With DFT (r2SCAN), we obtain for Ta6W3Ru (P21/m, monoclinic) (remark: metallic, and in good metals electrons carry most of the heat) a B/G of 2.85, a longitudinal acoustic velocity of 4.62 km/s, a transverse wave speed cT of 2.26 km/s, a Debye velocity of 2.54 km/s, a Debye temperature of 295 K and a glass limit of κ_lat of 0.78 W/mK.
Calculations on Y3Pt4Ge6 (P21/m, monoclinic) with DFT (r2SCAN) (remark: metallic, and in good metals electrons carry most of the heat) yield a B/G of 3.18, a longitudinal acoustic velocity of 4.30 km/s, a transverse wave speed cT of 2.03 km/s, a Debye velocity of 2.28 km/s, a Debye temperature of 254 K and a glass limit of κ_lat of 0.65 W/mK.
With DFT (r2SCAN), we obtain for Ca2Ag3In2 (C2/m) (remark: metallic, and in good metals electrons carry most of the heat) a B/G of 3.85, a longitudinal acoustic velocity of 3.34 km/s, a transverse wave speed cT of 1.47 km/s, a Debye velocity of 1.66 km/s, a Debye temperature of 171 K and a glass limit of κ_lat of 0.42 W/mK.
With DFT (r2SCAN), we obtain for Sc2Fe (I4/mmm, tetragonal) (remark: metallic, and in good metals electrons carry most of the heat) a B/G of 1.60, a longitudinal acoustic velocity of 5.45 km/s, a transverse wave speed cT of 3.18 km/s, a Debye velocity of 3.53 km/s, a Debye temperature of 396 K and a glass limit of κ_lat of 0.94 W/mK.
With DFT (r2SCAN), we obtain for Y2Ir4ZnGe3 (P-4m2) (remark: metallic, and in good metals electrons carry most of the heat) a B/G of 4.21, a longitudinal acoustic velocity of 4.41 km/s, a transverse wave speed cT of 1.87 km/s, a Debye velocity of 2.11 km/s, a Debye temperature of 242 K and a glass limit of κ_lat of 0.67 W/mK.
With DFT (r2SCAN), we obtain for Dy5Ni2In4 (Pbam) (remark: metallic, and in good metals electrons carry most of the heat) a B/G of 1.85, a longitudinal acoustic velocity of 3.72 km/s, a transverse wave speed cT of 2.09 km/s, a Debye velocity of 2.32 km/s, a Debye temperature of 243 K and a glass limit of κ_lat of 0.54 W/mK.
With DFT (r2SCAN), we obtain for Ho3CrB7 (Cmcm) (remark: metallic, and in good metals electrons carry most of the heat) a B/G of 1.09, a longitudinal acoustic velocity of 6.82 km/s, a transverse wave speed cT of 4.38 km/s, a Debye velocity of 4.81 km/s, a Debye temperature of 636 K and a glass limit of κ_lat of 1.7 W/mK.
With DFT (r2SCAN), we obtain for Y3Cu2Zn7 (R-3m, rhombohedral) (remark: metallic, and in good metals electrons carry most of the heat) a B/G of 2.11, a longitudinal acoustic velocity of 4.55 km/s, a transverse wave speed cT of 2.46 km/s, a Debye velocity of 2.74 km/s, a Debye temperature of 316 K and a glass limit of κ_lat of 0.79 W/mK.